Calculated properties

GGA-PBEsol gives WMoAl10 (space group P312) (-2% biaxial strain in the (0001) plane) a strain normal to the (0001) plane of 0.866 %.